First-principles data

| compound | system | method | fraction of the mode's kinetic energy localized on the defect's H atom | vibration angle of the defect's H atom with respect to the c-axis [deg] |
|---|---|---|---|---|
| CuAu-type InGaAs2 | defect pair of indium-site tin and hydrogen at an interstitial site (Sn_In–H_i), In and Ga in alternate (001) planes (the real alloy is mostly random), charge 0, Cs symmetry, local vibrational mode: the 3rd highest of 3, a bend or wag of H across its bond to Sn | r²SCAN | 0.98 | 90 |